We ran r²SCAN on orthorhombic AlB₂N₃ (#36) (external pressure of 12 GPa) and found that its maximum distance from Al to its first-shell neighbors is 1.837 Å and its change in cell volume is -3.749 %.

When Al4SnO8 (C2/m) (-1.5% biaxial strain in the (001) plane) is calculated with PBEsol, the maximum distance from Al to its first-shell neighbors is 2.006 Å and the out-of-plane strain ε⊥ for the (001) orientation is 0.968 %.

We ran PBEsol on orthorhombic InGaAlSb₃ (#44) (biaxially strained by -1% in the (100) plane) and found that its maximum distance from Al to its first-shell neighbors is 2.677 Å and its out-of-plane strain ε⊥ for the (100) orientation is 0.682 %.

We ran PBEsol on mullite-type Bi₂Al₄O₉ (biaxially strained by -1% in the (001) plane) and found that its maximum distance from Al to its first-shell neighbors is 1.938 Å and its out-of-plane strain ε⊥ for the (001) orientation is 0.553 %.

When triclinic AlCu (#2) ([001] axis strained uniaxially by +2%) is calculated with r²SCAN, the maximum distance from Al to its first-shell neighbors is 3.038 Å and the mean lateral strain ε_lat is -0.491 %.

When monoclinic ordered In₀.₂₅Ga₀.₂₅Al₀.₅Sb (#6) ([001] axis strained uniaxially by -1%) is calculated with PBEsol, the maximum distance from Al to its first-shell neighbors is 2.700 Å and the mean lateral strain ε_lat is 0.272 %.

When monoclinic GaAl₂N₃ (#8) ([100] axis strained uniaxially by -1.2%) is calculated with PBE, the maximum distance from Al to its first-shell neighbors is 1.913 Å and the mean lateral strain ε_lat is 0.283 %.

When CoAl (Pmm2) is calculated with PBE, the maximum distance from Al to its first-shell neighbors is 3.070 Å.

We ran PBE on ScAlO3 perovskite (Pnma) (+2.4% biaxial strain in the (001) plane) and found that its maximum distance from Al to its first-shell neighbors is 1.982 Å and its out-of-plane strain ε⊥ for the (001) orientation is -1.561 %.

We ran LDA on monoclinic Mg₃Al₄ (#12) (biaxially strained by +2% in the (001) plane) and found that its maximum distance from Al to its first-shell neighbors is 3.285 Å and its out-of-plane strain ε⊥ for the (001) orientation is -1.895 %.

We ran PBE on monoclinic Zn₄AlVO₈ (#10) ([001] axis strained uniaxially by +1.6%) and found that its maximum distance from Al to its first-shell neighbors is 1.957 Å and its mean lateral strain ε_lat is -0.341 %.

When monoclinic ordered In₀.₂₅Ga₀.₂₅Al₀.₅N (#8) (biaxially strained by +1% in the (001) plane) is calculated with PBEsol, the maximum distance from Al to its first-shell neighbors is 1.974 Å and the out-of-plane strain ε⊥ for the (001) orientation is -0.804 %.

We ran PBE+D3(BJ) on orthorhombic AlB₃N₄ (#44) and found that its maximum distance from Al to its first-shell neighbors is 1.696 Å.